Within HSE06 ΔSCF on r2SCAN+rVV10 geometries, a surface O atom (bonded to H and Si, and to Al of the adsorbate; donating an H bond to O; level with the adsorbate-free surface's top heavy atom) beside the adsorbed product of the step O-AlMeCl* + O3 → O-AlCl(CH2-OOOH)* (earlier: AlMe2Cl monomer binds at O-H and loses Me as CH4) on (101) face of alpha-cristobalite SiO2 carrying 4.9 hydroxyls per square nanometre as single silanols (surface coverage 0.61 nm⁻²) (remark: its lab check passed, but had no case like this; the product may have lower forms) is found to have a BE(O 1s) relative to E_vac of the surface prior to adsorption (single-line experimental calibration) of 539.39 eV and a binding energy offset of the oxygen 1s photoemission peak from the substrate's own peak of 1.43 eV.

Sb migration along the fcc Ir Σ11 (113)[1-10] symmetric tilt GB was studied in r2SCAN meta-GGA (remark: this method missed its lab check), where its migration barrier of the Sb_Ir–V_Ir complex in the [1-10] direction equals 1.92 eV and its migration barrier of the Sb_Ir–V_Ir complex in the [33-2] direction equals 3.08 eV.

an O vacancy near the interface of SiO2 on Si3N4 (model 2) (1.3 Å from interface 1 in a-SiO2, coordinated by 2 Si) was studied in TASK (remark: one site in one model; includes a wider rearrangement of the stack; the same calculation in HSE06 missed its lab check), where its defect effective U parameter centered on charge state -1 equals 0.87 eV.

An O atom (neighbours Zn at 1.89 Å (which has 4 O), In at 2.04 Å (4 O), In at 2.20 Å (6 O)) in a-In–Ga–Zn–O with cation ratio In:Ga:Zn = 2:3:1 (pristine, quenched model 3) was studied in HSE06 ΔSCF on r2SCAN geometries (remark: not checked against measurements; a learned potential made the glass), where its ΔBE(O 1s) relative to the O mean in the defect-free film equals -0.83 eV.

The 102 O atoms in amorphous Ga-Zn oxide (Ga:Zn = 5:1) (defect-free, quenched sample 5) was studied in r2SCAN meta-GGA (remark: such values missed their lab check; a learned potential made the glass), where its average magnitude of the ¹⁷O quadrupole coupling constant C_Q over all O atoms equals 5.01 MHz, its average absolute ¹⁷O NQCC (C_Q) across the 89 sites bonded to 3 metal cations equals 5.28 MHz and its average absolute ¹⁷O NQCC (C_Q) across the 11 sites bonded to 4 metal cations equals 2.85 MHz.

thermal ALD of MoSi2 on Mo/Si-terminated tetragonal MoSi2(110) from Mo((CH3)3CN)2(N(CH3)2)2, then Si2Cl6, then H2 (doses: 10 Pa for 2 s then 100 Pa for 10 s then 100 Pa for 10 s, with 5 s purges) was studied in a mean-field microkinetic model on r2SCAN+rVV10//rev-vdW-DF2 (worse than guessing on published processes) (remark: this model missed its lab check; growth from the precursor alone may be false; the model has no sink for the precursor's carbon, so any that stays limits growth; some by-products' volatility is assumed; saturation is unsure, as dense layers rebuild the surface; no growth of MoSi2, with solid Si3N4 favoured; that may be false, as this functional puts deposition too far uphill), where its net growth per cycle (GPC) of Mo at 100 °C equals 0.00 atoms/nm², its net growth per cycle (GPC) of Si at 100 °C equals 0.00 atoms/nm², its net growth per cycle (GPC) of Mo at 200 °C equals 0.00 atoms/nm², its net growth per cycle (GPC) of Si at 200 °C equals 0.0074 atoms/nm², its net growth per cycle (GPC) of Mo at 300 °C equals 0.00 atoms/nm² and its net growth per cycle (GPC) of Si at 300 °C equals 0.00 atoms/nm².

Within r2SCAN molecular dynamics, the recoil ejection of HfCl from the surface of hydroxylated monoclinic HfO2(001), with 7.6 bridging OH per nm², then modified (OH replaced by Cl: 0.9 per nm²) (outward-normal kick to the whole HfCl group incl. shared ligands, 5 Hf-O and 1 Cl-Hf bonds to the surface, Hf 1.80 Å below the highest atom, 1.06 nm² cell, 0 K, one trajectory, 18.21 eV recoil, departing fragment = kicked atoms plus ligands that stayed on them, minus any that broke away) (remark: may be off, as the trajectory didn't conserve energy well) is found to have a height of the departing fragment above its starting position at 13.3 fs of 0.53 angstrom, a height of the departing fragment above its starting position at 26.8 fs of 1.02 angstrom, a height of the departing fragment above its starting position at 41.8 fs of 1.51 angstrom, a height of the departing fragment above its starting position at 59.8 fs of 2.02 angstrom, a height of the departing fragment above its starting position at 80.8 fs of 2.52 angstrom and a height of the departing fragment above its starting position at 107.8 fs of 3.00 angstrom.

Within r2SCAN meta-GGA, an In atom (with a share of the trapped electrons; neighbours O at 2.20, 2.28, 2.29 and 2.31 Å; nearest metal Zn at 2.73 Å; 1.7 Å from the defect) at an O vacancy with one H 3.4 Å away (charge -1; as H on metal; the missing O was bonded to 3 In and 1 Zn; the metals nearest to the vacant site are In at 1.7 Å, Zn at 2.0 Å, Zn at 2.2 Å, Zn at 2.7 Å and Zn at 3.0 Å) in amorphous indium zinc oxide with an atomic In:Zn ratio of 1:3 (remark: such values missed their lab check, which had only other elements; a learned potential made the glass; it may ionize in a larger cell; metals trap two of the electrons, and in HSE06 such forms are almost never as stable as charge +1) is found to have a ¹¹⁵In quadrupole coupling C_Q (eQV_zz/h) of -203 MHz and an asymmetry parameter η of the electric field gradient tensor of 0.54.

Within r2SCAN with a full core hole, an O atom (of a hydroxyl; neighbours Zn at 2.06 Å (which has 4 O), In at 2.28 Å (5 O), In at 2.38 Å (5 O); H at 0.981 Å; 0.98 Å from the defect) at interstitial H (charge +1; as a hydroxyl; nearest metals Zn at 2.4 Å, In at 2.7 Å, In at 2.7 Å, Zn at 2.9 Å and Zn at 3.0 Å) in amorphous In-Ga-Zn oxide (In:Ga:Zn = 2:1:3) (1 eV broadening, energy scale calibrated to ZnO's measured peak) (remark: not checked against measurements; a learned potential made the glass) is found to have a σ_peak (O K-edge absorption, 1st of 2 peaks) of 1.12 Mb and an O K-edge XANES peak height (absolute cross section, 2nd of 2 peaks) of 1.25 Mb.

Zr migration by the interstitial mechanism in α-quartz GeO2 (space group P3121) (path: the lowest for long-range travel along one line, charge +2) was studied in r2SCAN meta-GGA (remark: not checked against measurements), where its migration energy equals 2.16 eV, its volume of migration, defined as +∂Em/∂p equals -0.6 Å³, its ∂Em/∂ε_biax in the (001) plane, tensile strain positive equals 49 meV/%, its minimum strain derivative of the migration barrier over orientations, uniaxial stress along [100] (tensile strain positive) equals -16 meV/% and its maximum strain derivative of the migration barrier over orientations, uniaxial stress along [100] (tensile strain positive) equals 53 meV/%.

Within PBEsol on rescaled r2SCAN geometries, a substrate-free layer, 1.17 nm thick, parallel to the (110) plane of Nb (niobium) (space group Im-3m, no. 229) (5 atomic layers thick, top surface covered by an ordered hydrogen overlayer at 6.4 atoms nm⁻², T = 300 K, current ∥ [1-1-1]) (remark: not checked against measurements) is found to have a ballistic conductance per unit width at E − EF = -0.2 eV of 20.0 G₀/nm, a ballistic conductance per unit width at E − EF = -0.1 eV of 18.9 G₀/nm, a ballistic conductance per unit width at E − EF = +0.1 eV of 16.7 G₀/nm and a ballistic conductance per unit width at E − EF = +0.2 eV of 16.5 G₀/nm.

Within r2SCAN on HSE06 geometries, the germanium–gallium complex (Ge_Al–Ga_Al) in α-alumina (charge 0, spin 1/2, about C3 symmetry, nucleus: O with 2 Al at 1.84 to 1.85 Å, 1 Ga at 2.05 Å and 1 Ge at 2.12 Å, 2.12 Å from the atom with the most spin, mean of 3 alike) (remark: this charge is never the stable one) is found to have a ¹⁷O quadrupole coupling constant of 2.25 MHz and a Voronoi spin population of the atom of 0.063 electrons.

Al(CH3)3* → Al(CH3)2* + CH3* on F-precovered, Al-terminated Al3Ti(110) (15.0 F/nm²) (slab cell with a surface area of 1.4 nm²) was studied in r2SCAN+rVV10//rev-vdW-DF2 (remark: this method puts whole depositions too far uphill; the surface itself rearranges; the layer rearranges into a lower form than its reference; the layer has a lower arrangement that the search missed; may include a further rebuilding of the surface), where its ΔrE for separately adsorbed species equals -1.64 eV.

Within r2SCAN ΔSCF on r2SCAN+rVV10 geometries, an F atom (bonded to C, and to Mg of the surface; F-C 1.44 Å, F-surface Mg 2.22 Å; one of 2 alike) of intact adsorbed hexafluorobutadiene on clean (100) surface of MgO (surface coverage 0.71 nm⁻²) (remark: not checked against measurements; at best metastable, as a reacted form is lower) is found to have a gas-phase-referenced F 1s CLS (C4F6, F bonded to C, F–C 1.31 Å) of -3.69 eV, an initial-state part of the F 1s shift (relative to F bonded to C in gaseous C4F6, F-C 1.31 Å) of -2.09 eV and a final-state (screening) part of the F 1s shift (relative to F bonded to C in gaseous C4F6, F-C 1.31 Å) of -1.60 eV.

An ordered monolayer of the thiol C6HF5S (R-SH → RS* + H*, R = pentafluorophenyl, H* on a surface anion) on bare rutile TiO2(110) was studied in BEEF-vdW on rev-vdW-DF2 geometries (remark: not checked against measurements; sensitive to the slab's thickness; a small difference, which magnifies errors; at one density or more, not every molecule is bonded to the surface; at one density or more, protons moved, so the layer isn't quite the equation's product), where its energy change per molecule added on taking the packing density from 2.61 to 3.49 per nm² (negative if energy is released) equals -0.8 eV.

a rutile TiO2 supercell (16 formula units) with 1 In and 1 V substituting for Ti atoms (stress-free Cm structure, most stable atomic arrangement found, ideal rutile cell setting (a ≤ b)) was studied in PBEsol on r2SCAN+rVV10 geometries (remark: not checked against measurements), where its avg. V Born effective charge (BEC, aa component) equals 6.12 e, its mean Born effective charge Z*bb of V equals 6.12 e, its mean Born effective charge Z*cc of V equals 6.29 e, its avg. O Born effective charge (BEC, aa component) equals -2.96 e, its mean Born effective charge Z*bb of O equals -2.96 e and its mean Born effective charge Z*cc of O equals -3.54 e.